DFT results

crystal & space group & case & method & mean bond length d_Si–O from the defect Si to its 4 nearest O atoms (96-atom host supercell, 1×1×1 k-mesh) [Å] \\
\hline
ordered Hf₀.₅Zr₀.₅O₂ & Pc & silicon at the hafnium position adjacent to tungsten at the hafnium position, polar orthorhombic phase, Hf and Zr in alternate (001) planes, charge +2, C1 symmetry & HSE06 at r2SCAN's lattice & 1.659 \\